Relaxed structures from a DFT study of interstitial Cu at the P core of the Lomer edge dislocation in GaP (F-43m)

They can include metastable forms and reference structures, such as a clean host or a free molecule. Learned potentials proposed many of the starting structures, and made any amorphous part.

The defect in the dipole's cell (CuGa280P280, net moment 1 μB), relaxed in r2SCAN:
561
Lattice="19.1433 -19.3605 -1.9294 19.1434 19.3605 1.9258 0 0 15.4207" pbc="T T T"
Ga 19.177 -17.299 -0.001
P 17.384 -15.853 0.005
P 21.193 -15.919 0.001
Ga 19.66 -11.774 0
Ga 23.497 -11.811 0
Ga 15.906 -11.685 -0.001
Ga 12.145 -11.521 -0.001
P 25.492 -10.463 0
P 21.596 -10.393 0
P 10.206 -10.264 0.002
P 14.075 -10.271 0
P 17.815 -10.344 -0.001
Ga 8.286 -6.428 0.003
Ga 12.121 -6.427 0
Ga 15.874 -6.315 -0.001
Ga 19.596 -6.231 0
Ga 23.457 -6.212 0
Ga 27.382 -6.141 0
Ga 31.318 -6.142 0
P 10.204 -5.178 0.002
P 6.459 -5.028 0.005
P 13.95 -5.028 -0.001
P 17.658 -4.847 0
P 21.467 -4.835 0.001
P 25.353 -4.774 0.001
P 33.345 -4.781 0
P 29.35 -4.698 -0.001
Ga 8.987 -1.208 0.003
Ga 11.422 -1.21 0.001
Ga 29.933 -1.244 -0.002
Ga 5.326 -0.793 0.003
Ga 15.092 -0.795 0.001
Ga 1.484 -0.713 0.002
Ga 18.942 -0.718 0.001
Ga 22.824 -0.666 0.001
Ga 26.812 -0.576 0.001
Ga 35.893 -0.644 -0.001
Cu 32.258 -0.533 0.002
P 18.785 -18.648 1.925
Ga 21.399 -14.555 1.929
Ga 17.591 -14.507 1.931
P 23.41 -13.208 1.928
P 19.547 -13.137 1.93
P 15.83 -13.008 1.926
Ga 10.206 -8.975 1.929
Ga 14.069 -8.98 1.927
Ga 17.823 -9.005 1.927
Ga 21.602 -9.004 1.928
Ga 25.485 -9.032 1.929
P 8.27 -7.715 1.931
P 12.141 -7.714 1.928
P 15.943 -7.63 1.927
P 19.689 -7.599 1.928
P 23.53 -7.619 1.928
P 27.413 -7.575 1.931
Ga 10.201 -3.904 1.93
Ga 6.563 -3.72 1.933
Ga 13.845 -3.719 1.926
Ga 17.467 -3.491 1.928
Ga 21.28 -3.458 1.927
Ga 25.207 -3.373 1.933
Ga 33.488 -3.364 1.916
Ga 29.374 -3.225 1.923
P 8.455 -2.444 1.931
P 11.952 -2.447 1.931
P 4.914 -2.131 1.93
P 15.498 -2.132 1.929
P 19.278 -2.069 1.929
P 23.128 -2.035 1.926
P 35.571 -2.03 1.917
P 27.122 -1.941 1.944
P 31.598 -1.911 1.912
Ga 7.865 1.827 1.93
Ga 12.546 1.823 1.93
Ga 3.891 2.013 1.931
Ga 16.522 2.009 1.93
Ga 20.381 2.057 1.929
Ga 24.162 2.118 1.923
Ga 34.563 2.119 1.901
Ga 30.996 2.525 1.91
Ga 27.677 2.597 1.946
P 10.207 2.979 1.93
P 5.998 3.324 1.929
P 14.415 3.32 1.931
P 18.365 3.438 1.93
P 22.181 3.493 1.931
P 32.938 3.741 1.924
P 25.734 3.784 1.938
P 29.362 4.103 1.928
Ga 8.27 7.413 1.93
Ga 12.143 7.413 1.93
Ga 16.057 7.549 1.931
Ga 19.894 7.586 1.931
Ga 23.642 7.686 1.93
Ga 27.41 7.842 1.928
P 10.206 8.877 1.93
P 14.063 8.897 1.93
P 17.958 8.965 1.931
P 21.733 9.022 1.931
P 25.478 9.091 1.929
Ga 23.678 13.046 1.931
Ga 16.1 13.148 1.93
Ga 19.955 13.134 1.93
P 18.086 14.528 1.929
P 21.896 14.515 1.929
P 33.346 -4.775 3.849
Ga 35.859 -0.673 3.847
Ga 31.921 -0.595 3.84
P 34.047 0.793 3.843
Ga 33.036 5.07 3.844
Ga 19.164 -17.307 3.854
P 17.363 -15.87 3.855
P 21.182 -15.923 3.855
Ga 19.659 -11.774 3.857
Ga 23.495 -11.812 3.856
Ga 15.905 -11.684 3.853
Ga 12.145 -11.519 3.856
P 25.491 -10.465 3.856
P 21.595 -10.393 3.856
P 10.206 -10.263 3.857
P 14.075 -10.269 3.856
P 17.815 -10.344 3.855
Ga 8.286 -6.427 3.858
Ga 12.121 -6.427 3.856
Ga 15.874 -6.315 3.854
Ga 19.595 -6.231 3.855
Ga 23.452 -6.216 3.856
Ga 27.38 -6.135 3.86
Ga 31.319 -6.129 3.856
P 10.204 -5.178 3.858
P 6.459 -5.028 3.86
P 13.95 -5.028 3.855
P 17.658 -4.847 3.855
P 21.467 -4.834 3.855
P 25.351 -4.781 3.856
P 29.343 -4.676 3.857
Ga 8.984 -1.207 3.86
Ga 11.42 -1.208 3.858
Ga 5.315 -0.794 3.858
Ga 15.093 -0.796 3.856
Ga 1.462 -0.716 3.856
Ga 18.945 -0.719 3.857
Ga 22.827 -0.674 3.855
Ga 26.763 -0.583 3.855
P 7.425 0.505 3.857
P 12.985 0.501 3.858
P 3.517 0.665 3.857
P 16.892 0.663 3.857
P 20.764 0.711 3.857
P 24.644 0.79 3.856
P 28.219 1.286 3.853
P 30.461 1.275 3.856
Ga 10.206 4.449 3.858
Ga 6.156 4.71 3.857
Ga 14.255 4.707 3.858
Ga 18.154 4.804 3.858
Ga 21.967 4.85 3.858
Ga 25.647 5.096 3.864
Ga 29.353 5.354 3.851
P 8.249 5.964 3.857
P 12.164 5.964 3.858
P 16.144 6.15 3.859
P 20.008 6.219 3.859
P 23.711 6.368 3.861
P 27.418 6.562 3.855
P 31.284 6.563 3.855
Ga 10.206 10.323 3.858
Ga 14.07 10.33 3.859
Ga 17.951 10.356 3.858
Ga 21.727 10.361 3.859
Ga 25.483 10.382 3.857
P 16.024 11.741 3.858
P 23.61 11.732 3.858
P 12.141 11.785 3.861
P 19.862 11.765 3.858
Ga 18.27 15.908 3.855
Ga 22.086 15.872 3.857
P 20.277 17.294 3.854
P 18.781 -18.65 5.783
Ga 21.394 -14.558 5.782
Ga 17.581 -14.516 5.783
P 23.406 -13.211 5.782
P 19.541 -13.143 5.782
P 15.831 -13.004 5.783
Ga 10.206 -8.974 5.785
Ga 14.07 -8.979 5.783
Ga 17.822 -9.005 5.782
Ga 21.602 -9.005 5.783
Ga 25.485 -9.033 5.784
P 8.27 -7.714 5.786
P 12.141 -7.714 5.784
P 15.943 -7.629 5.782
P 19.688 -7.599 5.783
P 23.53 -7.62 5.784
P 27.413 -7.575 5.785
Ga 10.2 -3.903 5.785
Ga 6.561 -3.719 5.788
Ga 13.845 -3.719 5.782
Ga 17.471 -3.491 5.783
Ga 21.289 -3.459 5.783
Ga 25.227 -3.38 5.781
Ga 33.47 -3.381 5.779
Ga 29.357 -3.238 5.778
P 8.453 -2.444 5.787
P 11.952 -2.447 5.786
P 4.909 -2.132 5.785
P 15.499 -2.133 5.784
P 19.285 -2.07 5.784
P 23.143 -2.038 5.783
P 35.55 -2.036 5.779
P 27.151 -1.934 5.783
P 31.546 -1.934 5.783
Ga 7.86 1.826 5.785
Ga 12.546 1.823 5.785
Ga 3.883 2.01 5.785
Ga 16.524 2.008 5.785
Ga 20.385 2.055 5.785
Ga 24.168 2.115 5.785
Ga 34.524 2.108 5.773
Ga 27.696 2.566 5.781
Ga 30.995 2.559 5.777
P 10.205 2.978 5.785
P 5.992 3.322 5.784
P 14.416 3.32 5.786
P 18.368 3.436 5.785
P 22.186 3.491 5.786
P 25.753 3.767 5.785
P 32.938 3.76 5.781
P 29.348 4.111 5.782
Ga 8.269 7.412 5.785
Ga 12.143 7.412 5.786
Ga 16.058 7.548 5.786
Ga 19.894 7.586 5.786
Ga 23.641 7.688 5.788
Ga 27.411 7.843 5.783
P 10.206 8.875 5.786
P 14.063 8.895 5.786
P 17.959 8.965 5.786
P 21.732 9.024 5.787
P 25.479 9.092 5.785
Ga 23.677 13.046 5.786
Ga 16.099 13.149 5.785
Ga 19.954 13.134 5.785
P 18.085 14.529 5.783
P 21.895 14.515 5.785
Ga 19.163 -17.307 7.713
P 17.362 -15.87 7.711
P 21.182 -15.924 7.71
Ga 19.658 -11.775 7.708
Ga 23.494 -11.813 7.709
Ga 15.905 -11.684 7.713
Ga 12.145 -11.519 7.712
P 25.49 -10.467 7.71
P 21.594 -10.395 7.708
P 10.206 -10.263 7.712
P 14.075 -10.269 7.71
P 17.815 -10.344 7.71
Ga 8.286 -6.427 7.714
Ga 12.121 -6.426 7.711
Ga 15.874 -6.314 7.709
Ga 19.596 -6.231 7.71
Ga 23.454 -6.215 7.71
Ga 27.38 -6.134 7.71
Ga 31.32 -6.133 7.71
P 10.204 -5.177 7.713
P 6.458 -5.028 7.715
P 13.951 -5.028 7.71
P 17.659 -4.847 7.711
P 21.469 -4.834 7.711
P 25.355 -4.777 7.711
P 33.342 -4.778 7.71
P 29.348 -4.665 7.71
Ga 8.985 -1.205 7.714
Ga 11.419 -1.206 7.712
Ga 5.313 -0.794 7.713
Ga 15.094 -0.796 7.712
Ga 1.458 -0.718 7.713
Ga 18.948 -0.72 7.712
Ga 22.833 -0.676 7.711
Ga 35.858 -0.677 7.71
Ga 26.783 -0.586 7.711
Ga 31.913 -0.59 7.71
P 7.422 0.504 7.712
P 12.986 0.501 7.713
P 3.513 0.664 7.712
P 16.895 0.662 7.712
P 20.769 0.709 7.712
P 24.653 0.783 7.712
P 34.039 0.783 7.709
P 28.225 1.288 7.711
P 30.467 1.285 7.71
Ga 10.205 4.448 7.713
Ga 6.153 4.708 7.712
Ga 14.255 4.707 7.713
Ga 18.156 4.803 7.713
Ga 21.968 4.85 7.712
Ga 25.656 5.086 7.711
Ga 33.037 5.077 7.71
Ga 29.348 5.354 7.71
P 8.247 5.963 7.712
P 12.163 5.963 7.713
P 16.146 6.149 7.714
P 20.01 6.218 7.713
P 23.718 6.362 7.712
P 27.416 6.565 7.711
P 31.281 6.563 7.71
Ga 10.207 10.323 7.713
Ga 14.069 10.33 7.713
Ga 17.951 10.356 7.714
Ga 21.725 10.363 7.713
Ga 25.484 10.383 7.713
P 16.024 11.741 7.713
P 23.61 11.732 7.714
P 12.14 11.789 7.712
P 19.86 11.766 7.713
Ga 18.261 15.905 7.71
Ga 22.08 15.872 7.712
P 20.266 17.293 7.71
P 18.785 -18.648 9.641
Ga 21.399 -14.555 9.636
Ga 17.591 -14.507 9.635
P 23.409 -13.209 9.636
P 19.547 -13.138 9.634
P 15.83 -13.008 9.64
Ga 10.205 -8.975 9.64
Ga 14.069 -8.98 9.639
Ga 17.823 -9.005 9.637
Ga 21.601 -9.006 9.636
Ga 25.485 -9.034 9.636
P 8.269 -7.715 9.641
P 12.141 -7.714 9.639
P 15.943 -7.63 9.637
P 19.689 -7.599 9.638
P 23.529 -7.621 9.637
P 27.413 -7.575 9.635
Ga 10.2 -3.903 9.64
Ga 6.561 -3.719 9.643
Ga 13.845 -3.719 9.637
Ga 17.471 -3.491 9.638
Ga 21.289 -3.459 9.639
Ga 25.227 -3.38 9.64
Ga 33.47 -3.381 9.642
Ga 29.357 -3.238 9.642
P 8.452 -2.444 9.641
P 11.952 -2.447 9.64
P 4.909 -2.132 9.641
P 15.5 -2.133 9.639
P 19.285 -2.07 9.639
P 23.143 -2.038 9.64
P 35.55 -2.036 9.64
P 27.151 -1.934 9.639
P 31.546 -1.935 9.638
Ga 7.86 1.826 9.64
Ga 12.546 1.823 9.64
Ga 3.882 2.01 9.64
Ga 16.524 2.008 9.64
Ga 20.385 2.055 9.64
Ga 24.168 2.115 9.639
Ga 34.524 2.107 9.646
Ga 27.696 2.566 9.641
Ga 30.995 2.559 9.644
P 10.205 2.977 9.64
P 5.992 3.322 9.639
P 14.417 3.319 9.641
P 18.369 3.436 9.64
P 22.186 3.491 9.639
P 25.753 3.767 9.638
P 32.938 3.76 9.639
P 29.348 4.111 9.639
Ga 8.269 7.411 9.639
Ga 12.143 7.411 9.64
Ga 16.058 7.547 9.64
Ga 19.895 7.585 9.64
Ga 23.641 7.688 9.637
Ga 27.411 7.843 9.64
P 10.206 8.875 9.64
P 14.063 8.895 9.64
P 17.959 8.964 9.641
P 21.732 9.023 9.639
P 25.479 9.092 9.64
Ga 23.676 13.047 9.641
Ga 16.1 13.146 9.64
Ga 19.953 13.135 9.641
P 18.082 14.53 9.64
P 21.893 14.515 9.64
Ga 19.177 -17.299 11.567
P 17.383 -15.854 11.56
P 21.193 -15.919 11.564
Ga 19.659 -11.774 11.564
Ga 23.496 -11.812 11.564
Ga 15.906 -11.685 11.567
Ga 12.145 -11.521 11.568
P 25.491 -10.465 11.564
P 21.595 -10.393 11.564
P 10.206 -10.264 11.567
P 14.075 -10.271 11.566
P 17.815 -10.344 11.565
Ga 8.286 -6.427 11.569
Ga 12.121 -6.427 11.566
Ga 15.874 -6.315 11.564
Ga 19.596 -6.231 11.565
Ga 23.452 -6.217 11.564
Ga 27.38 -6.136 11.561
Ga 31.32 -6.129 11.564
P 10.204 -5.178 11.567
P 6.458 -5.028 11.57
P 13.951 -5.028 11.565
P 17.658 -4.847 11.566
P 21.467 -4.834 11.567
P 25.351 -4.781 11.565
P 33.345 -4.775 11.572
P 29.343 -4.678 11.561
Ga 8.985 -1.205 11.568
Ga 11.42 -1.207 11.566
Ga 5.315 -0.794 11.569
Ga 15.093 -0.796 11.566
Ga 1.461 -0.716 11.57
Ga 18.945 -0.719 11.567
Ga 22.827 -0.674 11.568
Ga 35.859 -0.673 11.572
Ga 26.764 -0.583 11.567
Ga 31.92 -0.596 11.58
P 7.425 0.505 11.568
P 12.985 0.501 11.568
P 3.517 0.665 11.568
P 16.893 0.663 11.568
P 20.764 0.711 11.567
P 24.644 0.789 11.567
P 34.047 0.792 11.576
P 28.218 1.287 11.568
P 30.461 1.275 11.565
Ga 10.206 4.449 11.567
Ga 6.155 4.709 11.566
Ga 14.255 4.707 11.568
Ga 18.155 4.804 11.567
Ga 21.967 4.85 11.567
Ga 25.647 5.096 11.559
Ga 33.036 5.069 11.575
Ga 29.353 5.353 11.57
P 8.248 5.963 11.567
P 12.164 5.963 11.567
P 16.145 6.149 11.568
P 20.009 6.218 11.568
P 23.711 6.368 11.563
P 27.418 6.562 11.567
P 31.284 6.562 11.565
Ga 10.207 10.322 11.567
Ga 14.069 10.33 11.567
Ga 17.951 10.356 11.568
Ga 21.726 10.361 11.568
Ga 25.483 10.382 11.568
P 16.024 11.741 11.568
P 23.609 11.732 11.568
P 12.14 11.788 11.567
P 19.862 11.765 11.567
Ga 18.261 15.905 11.569
Ga 22.08 15.872 11.568
P 20.266 17.293 11.567
P 18.82 -18.643 13.494
Ga 21.401 -14.554 13.493
Ga 17.593 -14.507 13.493
P 23.411 -13.207 13.493
P 19.549 -13.137 13.493
P 15.829 -13.009 13.493
Ga 10.205 -8.975 13.495
Ga 14.069 -8.98 13.493
Ga 17.823 -9.005 13.492
Ga 21.602 -9.005 13.493
Ga 25.485 -9.032 13.491
P 8.269 -7.715 13.496
P 12.141 -7.715 13.494
P 15.943 -7.63 13.492
P 19.689 -7.599 13.493
P 23.53 -7.619 13.493
P 27.412 -7.575 13.49
Ga 10.201 -3.904 13.495
Ga 6.563 -3.72 13.498
Ga 13.845 -3.719 13.492
Ga 17.467 -3.491 13.493
Ga 21.281 -3.458 13.495
Ga 25.208 -3.373 13.489
Ga 33.487 -3.365 13.505
Ga 29.376 -3.228 13.494
P 8.454 -2.444 13.495
P 11.952 -2.447 13.494
P 4.914 -2.131 13.497
P 15.498 -2.132 13.494
P 19.279 -2.069 13.495
P 23.129 -2.035 13.496
P 35.57 -2.031 13.503
P 27.123 -1.941 13.478
P 31.597 -1.911 13.509
Ga 7.865 1.827 13.494
Ga 12.546 1.823 13.495
Ga 3.891 2.013 13.494
Ga 16.522 2.009 13.495
Ga 20.381 2.057 13.495
Ga 24.162 2.118 13.501
Ga 34.563 2.119 13.518
Ga 30.996 2.525 13.511
Ga 27.676 2.597 13.476
P 10.207 2.978 13.495
P 5.998 3.324 13.494
P 14.415 3.32 13.496
P 18.365 3.438 13.495
P 22.181 3.493 13.495
P 32.939 3.741 13.496
P 25.733 3.784 13.485
P 29.362 4.103 13.493
Ga 8.27 7.412 13.494
Ga 12.143 7.412 13.495
Ga 16.058 7.548 13.495
Ga 19.895 7.585 13.495
Ga 23.642 7.686 13.494
Ga 27.41 7.842 13.494
P 10.206 8.875 13.494
P 14.063 8.895 13.494
P 17.959 8.965 13.496
P 21.733 9.022 13.495
P 25.478 9.091 13.495
Ga 23.677 13.046 13.496
Ga 16.099 13.148 13.495
Ga 19.955 13.134 13.495
P 18.085 14.529 13.496
P 21.895 14.514 13.495
P 7.432 0.506 15.423
P 12.985 0.501 15.424
P 3.532 0.667 15.423
P 16.89 0.663 15.423
P 20.759 0.712 15.422
P 24.643 0.789 15.422
P 34.105 0.813 15.42
P 30.445 1.225 15.421
P 28.177 1.366 15.421
Ga 10.207 4.449 15.423
Ga 6.157 4.71 15.422
Ga 14.255 4.707 15.424
Ga 18.154 4.804 15.423
Ga 21.966 4.85 15.423
Ga 25.651 5.091 15.422
Ga 33.036 5.066 15.42
Ga 29.349 5.348 15.421
P 8.249 5.965 15.422
P 12.164 5.964 15.423
P 16.144 6.15 15.424
P 20.008 6.219 15.423
P 23.713 6.365 15.422
P 27.418 6.562 15.421
P 31.282 6.558 15.42
Ga 10.206 10.323 15.421
Ga 14.07 10.329 15.421
Ga 17.951 10.356 15.423
Ga 21.726 10.361 15.423
Ga 25.483 10.382 15.423
P 16.024 11.741 15.423
P 23.61 11.731 15.424
P 12.141 11.785 15.419
P 19.862 11.764 15.423
Ga 18.27 15.908 15.424
Ga 22.086 15.872 15.423
P 20.276 17.294 15.424
